Computed values

surface step N2H4* + Cl* → NH2NH* + HCl* on an Mo(110) slab carrying 8.9 preadsorbed Cl atoms per nm², A = 1.12 nm²
functional: optB88-vdW//rev-vdW-DF2
remark: not checked against measurements; the layer rearranges into a higher form than its reference, and a lower one may exist
reaction energy (each species adsorbed separately): 0.11 eV